HfI4 adsorbed on a-SiO$_2$ (4.1 OH/nm²) (1.45 nm² supercell) was studied in rev-vdW-DF2//r2SCAN+rVV10 (remark: not checked against measurements; one patch of a glass that a learned potential made; the reference surface relaxed to a lower form; the slab has a lower form), where its molecular adsorption energy (negative if bound) equals -1.09 eV.
Within r2SCAN+rVV10, a surface Mo atom (bonded to 2 O and 10 Mo, and to C of the adsorbate; 1.0 Å below the adsorbate-free surface's top heavy atom) beside reacted HfCp2Me2 (split into C11H13Hf (on O) and CH3 (on Mo)) on Mo(110)-(2×1) with 0.5 ML of O in threefold hollow sites (0.89 nm⁻² coverage) (remark: other products may be lower) is found to have a shortest bond length Mo-O of 2.05 Å, a longest bond length Mo-O of 2.20 Å, a shortest bond length Mo-Mo of 2.63 Å, a longest bond length Mo-Mo of 3.20 Å and a bond length Mo-C (to the adsorbate) of 2.45 Å.
Within rev-vdW-DF2, the reaction Rh(acac)(CO)2* → Rh(CO)2* + acac* on Rh(111) precovered with 3.8 NH per nm² (1.57 nm² cell, acac: acetylacetonate) is found to have a Rh-O distance in the transition state (breaking bond) of 2.67 Å, a magnitude of the transition state's imaginary frequency (rigid slab) of 50 cm-1, a net Bader charge on the adsorbate in the transition state of -0.72 e and a zero-point correction to the forward barrier of -0.06 eV.
An O atom (bonded to 1 In and 2 Ga at 1.85 to 2.24 Å) in amorphous InGaZnO4 of low density (4.75 g/cm³) (defect-free, quenched sample 2) was studied in HSE06 on r2SCAN geometries (remark: such values missed their lab check; a learned potential made the glass), where its quadrupole coupling C_Q of ¹⁷O equals -5.06 MHz.
Within transition-state theory on rev-vdW-DF2//r2SCAN+rVV10, tetrakis(ethylmethylamido)hafnium adsorbed on a full inhibitor layer of pyridine (bound by pyridine → C5H4N* + ½ H2; 4.7 per nm²), less one molecule per cell, on clean tungsten (110) surface (1.48 nm² supercell) (remark: not checked against measurements; with estimated vibrations) is found to have a Arrhenius activation energy of molecular desorption (250 °C) of 0.82 eV, a log10 of the rate constant of molecular desorption in s⁻¹ (150 °C) of 10.6 and a log10 of the rate constant of molecular desorption in s⁻¹ (250 °C) of 12.5.
monoclinic Hf$_{0.5}$Zr$_{0.5}$O$_2$, space group P21/c, doped with ytterbium (18.8% of cation sites) and containing 4.69% compensating oxygen vacancies (unstressed, disorder represented by a single Hf$_{13}$Zr$_{13}$Yb$_6$O$_{61}$ quasirandom cell) was studied in r2SCAN+rVV10 (remark: the monoclinic phase is strongly distorted), where its mean Born effective charge of Yb equals 3.85 e, its mean Born effective charge of Hf equals 5.07 e, its mean Born effective charge of Zr equals 5.13 e and its mean Born effective charge of O equals -2.55 e.
A Ti$_\text{Si}$ center in silicon (lowest-energy configuration for each charge state) was studied in DD-r2SCAN, where its relaxation volume (charge 0) equals 9.3 Å³, its slope of the formation energy with tensile biaxial strain in the (001) plane (charge 0) equals -73 meV/% and its slope of the formation energy with tensile strain under uniaxial stress along [110] (charge 0) equals -34 meV/%.
Within r2SCAN meta-GGA, a Si$_\text{Zr}$ center in monoclinic zirconia (P2$_1$/c, monoclinic) (charge 0, atom: O with 3 Zr at 2.09 to 2.15 Å, 3.0 Å from the defect) is found to have a Bader charge of O (ground state) of -1.30 e and a change in the Bader charge of O (from the perfect crystal) of 0.06 e.
a near-interface Si dangling bond with two C and one N back-bonds at nitrided SiO$_2$ on 4H-SiC(11$\bar{2}$0) (0.6 Å into the 4H-SiC from interface 2, total charge +1, reaction: Si-H + H on an anion → bare Si + H2) was studied in HISS (remark: one path at one site in one model; the reactants have a lower arrangement; the same calculation in HSE06 missed its lab check), where its energy of the initial state relative to the neutral dangling bond alone, H2 in the gas and a hole at the valence edge of 4H-SiC equals -2.21 eV.
Within r2SCAN ΔSCF on r2SCAN+rVV10 geometries, a surface Hf atom (bonded to 5 O, and to 2 F of the adsorbate; 1.3 Å below the adsorbate-free surface's top heavy atom) beside reacted ClF3 (split into ClF (on O) and 2 × F (on Hf)) on bare monoclinic HfO2(-111) (coverage 0.76 per nm²) (remark: its lab check passed, but had no case like this; other products may be lower; less sure for a transition metal in a compound) is found to have a core-level Hf 4f7/2 binding-energy shift (relative to the substrate's own line) of 0.28 eV, an initial-state part of the Hf 4f7/2 shift (relative to the substrate's own line) of 0.04 eV and a final-state (screening) part of the Hf 4f7/2 shift (relative to the substrate's own line) of 0.24 eV.
the reaction of the SiGe model cluster SiH$_2$(GeH$_3$)-GeH$_3$ with HF$_2$⁻ and NH$_4$⁺ in water that breaks the Si–Ge bond (1 M pre-complexed etchant, +3 explicit H2O, associative route, alternative to the lowest route found) was studied in ωB97M-V/SMD//B3LYP-D4 (remark: this method missed its lab check; ωB97M-V's barriers for Ge and SiGe are far above those from measured etch rates), where its Gibbs energy barrier at 25 °C (largest rise from the reactants or any minimum reached first) equals 92.9 kJ/mol.
An In atom (bonded to 5 O at 2.06 to 2.19 Å) in amorphous oxide with a metal composition of In:Ga:Zn = 2:1:1 (no defects, quench #2) was studied in HSE06 on r2SCAN geometries (remark: such values missed their lab check, which had only other elements; a learned potential made the glass), where its quadrupole coupling C_Q of ¹¹⁵In equals -195 MHz.
the dissociation of SiN(C(CH$_3$)(NCH$_3$))(CH$_3$)* into Me-amd* and Si* on the Ru(10$\bar{1}$5) surface (Me-amd: N,N'-dimethylacetamidinate) was studied in r2SCAN+rVV10//rev-vdW-DF2 (remark: not checked against measurements), where its reaction energy (each species adsorbed separately) equals -0.53 eV.
dissociation of adsorbed SiHF into SiF* and H* on Si-terminated t-WSi$_2$(112) (tetragonal) was studied in r2SCAN+rVV10//rev-vdW-DF2 (remark: not checked against measurements; the surface itself rearranges), where its reaction energy (each species adsorbed separately) equals -0.20 eV.
Within rev-vdW-DF2, loss of one F atom from adsorbed SiFI to the surface, forming SiI* and F*, on Si-terminated CoSi$_2$(111) (remark: this method missed its lab check) is found to have an activation barrier from the adsorbed reactant of 0.85 eV.
Within HSE06-D3//r2SCAN+rVV10, NH$_2$ on the 2×1 Ge(100) surface, each dimer half OH- and half H-terminated, with the OH ends all on one side of the row (0.78 intact molecules per nm²) (remark: not checked against measurements; at best metastable, as a reacted form is lower in r2SCAN+rVV10; a bond of the surface opens) is found to have an adsorption energy (negative if bound) of -1.62 eV.
Within r2SCAN with spin–orbit coupling + Boltzmann transport with a constant mean free path, OsHf (Pm$\bar{3}$m, cubic) (after r2SCAN structural relaxation) (remark: the same calculation in r2SCAN missed its lab check) is found to have an apparent carrier density from the size of the mean Hall coefficient at 295 K of 0.998 ×10²² cm⁻³ and a Hall mobility at 295 K per nm of mean free path of 2.01 cm²/(V s).
Interstitial Ti in beta-Si3N4 (P63/m) (net spin 2 μB at charge 0 and 1 μB at charge -1, in a metastable form at charge -1) was studied in r2SCAN meta-GGA (remark: one charge is never the lowest (negative U)), where its mass-weighted displacement ΔQ between the charge states (0/-1) equals 1.14 amu^½ Å and its largest displacement of an atom between the charge states (0/-1) equals 0.08 Å.
The band of the bend of NH bonded to Al and Hf (mixed with the rock of NH2 bonded to Al; the lower in wavenumber of 2 such; one mode per cell) at the reacting site after the step N-H* + Hf(NMe2)4 → N-Hf(NMe2)3* + HNMe2 on AlN(10$\bar{1}$0) fully covered with Al–NH$_2$ and N–H groups (one adsorbate per top-layer Al or N) (cell area 0.9 nm²) was studied in r2SCAN+rVV10 (remark: noisy force constants; the product may have lower forms), where its share of the named motion in the band equals 40 %.
Within scalar-relativistic Hartree-Fock, a free pair of neutral lithium and iridium atoms (lowest-lying state found, unrestricted orbitals) (remark: unlike r2SCAN's) is found to have a net number of unpaired spins (1.2 Å apart) of 2.
Within RPBE, a 4-atom W cluster on bare WC(0001), ending in W (adsorption only, no surface reaction) (remark: the same calculation in r2SCAN+rVV10 missed its lab check) is found to have an energy of the heaped or upright form less the flat-lying form of 1.46 eV.
the gas-phase ion-pair formation e⁻ + Cu(OH)(dmap) → Cu(OH)⁻ + dmap⁺ (rearranged) + e⁻ (dmap: 1-dimethylamino-2-propoxo) was studied in PBE0-D3(BJ)//ωB97X-D3(BJ) (remark: not checked against measurements), where its thermochemical threshold energy at 0 K equals 7.19 eV.
Within r2SCAN+rVV10, monoclinic ZrO$_2$, space group P21/c, doped with lanthanum (6.25% of cation sites) and containing 1.56% compensating oxygen vacancies (epitaxial constraint: polar phase (001), biaxial strain +1%, orientation of lowest energy for this phase, 1 SQS, Zr$_{30}$La$_2$O$_{63}$) (remark: not checked against measurements) is found to have a shortest edge of the pseudocubic cell of 5.137 Å, a middle edge of the pseudocubic cell of 5.255 Å and a longest edge of the pseudocubic cell of 5.353 Å.
the reaction Pt(CH3C(O)CHC(CH2)O)* → Pt* + CH3C(O)CHC(CH2)O* on Pt(111) was studied in r2SCAN+rVV10//rev-vdW-DF2 (remark: the same calculation in rev-vdW-DF2 missed its lab check), where its activation barrier from the adsorbed reactant equals 1.00 eV.
Within transition-state theory on r2SCAN+rVV10, the reaction C=C + H2O → C(OH)-CH of one molecule with one C=C bond in hydrogenated amorphous carbon (a-C:H) with 36% H (modelled as C96H54) (at one 1.33 Å bond picked as typical, with the attacked C bonded to 3 C, and the double bond's other C to 3 C at angles of 108° and 125° to the bond) (remark: not checked against measurements; the glass is a bond-switching model; may be several orders of magnitude too high; the highest of 2 saddles; no tunnelling or back reaction) is found to have a log10 of the rate constant in s⁻¹ (once the molecule is beside the bond, 25 °C) of -33.6 and a log10 of the rate per bond in s⁻¹ (in equilibrium with the gas at 1 bar, 25 °C) of -38.7.
Within PBEsol on r2SCAN geometries, an interstitial metal atom, La, in a-SiN:H with hydrogen concentration of 20 at.% (charge 0 e, most stable site in each amorphous cell, cell-averaged) (remark: not checked against measurements; the glass is a bond-switching model; charge or spin leaves the guest in some cells; the guest binds to a flaw of the glass in some cells) is found to have a solution energy (against bulk La) of -1.91 eV and a solution energy (against a free La atom) of -6.65 eV.
A Zn atom (bonded to 5 O; 4.00 Å from the defect) at an O vacancy holding one H (charge -1; as H on metal; the missing O was bonded to 4 Zn; nearest metals Zn at 1.9 Å, Zn at 2.1 Å, Zn at 2.1 Å, Zn at 2.8 Å and Zn at 3.0 Å) in amorphous In-Ga-Zn oxide (In:Ga:Zn = 1:1:4) was studied in LAK on r2SCAN geometries (remark: such values missed their lab check; a learned potential made the glass; it may ionize in a larger cell; metals trap two of the electrons, and in HSE06 such forms are almost never as stable as charge +1), where its quadrupole coupling C_Q of ⁶⁷Zn equals -19.8 MHz.
Within r2SCAN-D4//ωB97X-D3(BJ), the ionizing electron–NiCl$_2$(PH$_3$) collision in the gas phase that yields the NiCl$_2$ cation, a neutral PH$_3$ fragment and 2 free electrons (remark: not checked against measurements; a ground state's spin is unsure) is found to have a thermochemical threshold energy at 0 K of 12.23 eV.
gaseous Cu(hfac)2 (10 Pa in 100 Pa of N2, hfac: hexafluoroacetylacetonate) was studied in unimolecular rate theory on PBE0-D3(BJ) (remark: the same calculation in ωB97M-V missed its lab check on main-group rates), where its log10 of an upper bound on the total one-step unimolecular decomposition rate in s⁻¹ (100 °C) equals -21.0, its log10 of an upper bound on the total one-step unimolecular decomposition rate in s⁻¹ (200 °C) equals -12.3, its log10 of an upper bound on the total one-step unimolecular decomposition rate in s⁻¹ (300 °C) equals -6.5, its log10 of an upper bound on the total one-step unimolecular decomposition rate in s⁻¹ (400 °C) equals -2.4 and its temperature at which an upper bound on the total one-step unimolecular decomposition rate reaches 0.01 s⁻¹ equals 410 °C.
Within r2SCAN-D4//ωB97X-D3(BJ), gaseous SiH(NEt2)2 (name: bis(diethylamido)hydridosilicon) (remark: not checked against measurements) is found to have a vertical ionization energy of 6.44 eV, an adiabatic ionization energy of 5.30 eV, a vertical electron affinity of 0.15 eV, an adiabatic electron affinity of 0.93 eV and an anion vertical detachment energy of 1.73 eV.
Within ωB97M-V//ωB97X-D3(BJ), gaseous SnCl3(OiPr) (name: trichloro(isopropoxo)tin) (remark: not checked against measurements) is found to have a vertical ionization energy of 10.47 eV, a vertical electron affinity of 0.80 eV, an adiabatic electron affinity of 2.22 eV and an anion vertical detachment energy of 3.57 eV.
Within RPBE ΔSCF on r2SCAN+rVV10 geometries, a C atom (bonded to 2 H, N and C; one of 2 alike) of intact adsorbed SiH3(NEt2) on bare NiAl(110) (coverage 1.08 per nm²) (remark: not checked against measurements; the hole is probably overscreened in this small cell) is found to have a core-level C 1s binding-energy shift (relative to C bonded to 2 H, N and C in gaseous SiH3(NEt2), after adding the adsorbate-free surface's work function) of -0.84 eV.